Computed values

We ran PBEsol on HSE06 geometries on the N_O-Cu_i associate in low quartz (SiO2) (charge +2, spin 1, about C1 symmetry, nucleus: O with 2 Si at 1.66 to 1.67 Å and 1 Cu at 2.21 Å, 3.33 Å from the atom with the most spin) and found that its ¹⁷O isotropic hyperfine coupling constant is -15.0 MHz, its ¹⁷O anisotropic HFCC A_aniso (A∥ = A_iso + 2A_aniso) is -6.15 MHz, its ¹⁷O NQCC is 4.79 MHz and its Voronoi atomic spin population ρ is 0.070 electrons.
We ran DD-PBE0 on HSE06 geometries on Cr on Hf's site in monoclinic HfO2 (P21/c) (charge -2, spin 2, about C1 symmetry, nucleus: O with 3 Hf at 2.06 to 2.15 Å, 2.71 Å from the atom with the most spin) and found that its ¹⁷O isotropic hyperfine coupling constant is -5.02 MHz, its ¹⁷O anisotropic HFCC A_aniso (A∥ = A_iso + 2A_aniso) is -0.79 MHz and its Voronoi atomic spin population ρ is 0.024 electrons.
When the point defect Ga_Al in alpha-Al2O3 (charge -1, spin 1/2, about C3 symmetry, nucleus: O with 4 Al at 1.82 to 2.03 Å, 4.2 Å from the atom with the most spin, mean of 3 alike) is calculated with PBEsol on HSE06 geometries (remark: this charge is never the stable one), the ¹⁷O isotropic hyperfine coupling constant is -14.5 MHz, the ¹⁷O anisotropic HFCC A_aniso (A∥ = A_iso + 2A_aniso) is -0.66 MHz and the Voronoi atomic spin population ρ is 0.006 electrons.